| Formula | System | Method | Remark | Result |
|---|---|---|---|---|
| AlH2Cl adsorbed on Al-terminated Al3Ti(110) | - | RPBE//rev-vdW-DF2 | the same calculation in rev-vdW-DF2 missed its lab check | energy of adsorption (negative = exothermic) -1.42 eV; formation energy relative to Al(s), HCl(g) and H2(g) -1.63 eV |
| 180° polarization domain wall on (10-10) in wurtzite-structure Al0.083Ga0.917N | the zigzag inversion boundary IDB*, one random arrangement of 216 sites | r2SCAN+rVV10 | - | avg. Ga bond length, mid-domain 1.944 Å; avg. Al bond length, mid-domain 1.893 Å; mean Ga bond length at the domain wall 1.938 Å; mean Al bond length at the domain wall 1.888 Å |
| Si-Si oxidation in Si(SiH3)2(OH)-SiH3 (Si cluster model) by aqueous H2O2 + HF | 3 further explicit waters, etchant at 1 mol/L, its parts already together, one-step oxidation | ωB97M-V/SMD//B3LYP-D4 | this method missed its lab check | G(reactant complex) − G(separated reactants) at 25 °C 22.1 kJ mol⁻¹; Gibbs energy of the transition state relative to the separated reactants (2 Si-O bonds form, Si-Si breaks, O-O breaks and 3 H transfers, 25 °C) 103.5 kJ/mol; ΔGPC relative to isolated reactants (T = 25 °C) -503.9 kJ mol⁻¹ |
| non-crystalline InGaZnO4 | O atom (bonded to 1 In, 1 Ga and 1 Zn; 3.32 Å from the defect) at an O vacancy (charge +2; the missing O was bonded to 1 In, 2 Ga and 1 Zn; nearest metals Ga at 2.3 Å, In at 2.4 Å, Ga at 2.5 Å, Ga at 2.8 Å and Zn at 2.9 Å) | r2SCAN meta-GGA | not checked against measurements; a learned potential made the glass; without the cell's charged background, about 0.2 eV higher per unit of positive charge; with the core hole its sign may differ | O 1s BE shift (initial state only) vs. mean O BE of the defect-free film 0.10 eV; O 1s BE shift (initial state only, same atom, defective minus pristine) 0.23 eV |
| amorphous In-Ga-Zn oxide (In:Ga:Zn = 4:2:3) | O atom (bonded to 1 In, 1 Ga and 2 Zn at 1.88 to 2.34 Å), defect-free, quenched sample 3 | LAK on r2SCAN geometries | such values missed their lab check; a learned potential made the glass | ¹⁷O QCC (C_Q) -1.22 MHz |
| a free-standing (111) film of 2 cation layers cut from monoclinic (P21/c) HfO2 | in-plane lattice relaxed, with areas as cut, bare | r2SCAN+rVV10 | not checked against measurements; the film left that phase as it relaxed, and what it became depends on the search | average nearest-neighbour bond length in cation plane 1 counted inwards from the surface (mean of upper and lower faces) 2.140 Å |
| interstitial H in amorphous In-Ga-Zn oxide (In:Ga:Zn = 2:2:1) | - | HISS | a learned potential made the glass; not checked against measurements; some of its traps are shallow in r2SCAN, and may ionise in a larger cell | σ over samples of E(+1/-1), each charge state at its most stable site 0.21 eV |
| clean Ru(0001) surface | reaction EtI → C2H4* + I* + H* (in which further bonds part too; EtI = iodoethane), 1.01 nm² cell | optB88-vdW//r2SCAN+rVV10 | not checked against measurements; other bonds change too | reaction energy to the adsorbed products relative to the separated reactants (annealed surface) -3.15 eV |
| Si0.5Ge0.5(100)-(2×1) with one H per dimer atom | etch step (*Si)2(*SiH)GeH + H2O(g) → (*Si)(*SiH)GeH(OH) + *SiH (H2O breaking the Ge-Si back bond), at a site where one Ge atom starts bonded to H at 1.54, Si at 2.40, Si at 2.41, Si at 2.44 Å, 1.22 nm² cell | HSE06-D3(BJ)//r2SCAN+rVV10 | r2SCAN+rVV10 missed its lab check on barriers; one random arrangement of the alloy | reaction barrier with respect to the adsorbed reactant 1.87 eV; TS energy relative to separated reactants 1.65 eV; reverse barrier 0.87 eV; max_(i<j) (Ej − Ei) along the reaction path 1.87 eV |
| bare NiSi(010), in the setting Pnma, whose b is the shortest axis | C atom (bonded to 3 H and Pt; C-Pt 2.11 Å) of intact adsorbed Pt(MeCp)Me3, coverage 0.89 per nm² | r2SCAN ΔSCF on r2SCAN+rVV10 geometries | not checked against measurements; the thin slab distorts; the surface is metastable, as it has a lower form; partly dissociated, with a bond stretched by over 18%; at best metastable, as a reacted form is lower | initial-state part of the C 1s shift (relative to C bonded to 3 H and Pt in gaseous Pt(MeCp)Me3, after adding the adsorbate-free surface's work function) 0.52 eV |
| interstitial F at the coincidence interface of C54 TiSi2(001) with Ta-terminated WC-type TaN(0001) | one solute atom per 1.38 nm², matched at 7:19 surface cells, rotated by 4.2°, TaN strained by -1.2% and -1.8%, with a the shortest axis and c the longest | DFT (PBEsol) | not checked against measurements; an idealized interface, with no sites tried inside the TaN | segregation energy of the most favorable segregation site, with respect to an interstitial site in bulk TiSi2 (negative for binding) -2.31 eV |
| single gas-phase pair of neutral B and Y atoms | lowest electronic state found, relative to the separate atoms | scalar-relativistic CCSD(T) | not checked against measurements | interatomic potential at 0.9 Å 62.80 eV; interatomic potential at 1 Å 38.38 eV; interatomic potential at 1.1 Å 23.52 eV; interatomic potential at 1.2 Å 14.57 eV; interatomic potential at 1.3 Å 9.136 eV; interatomic potential at 1.4 Å 5.661 eV |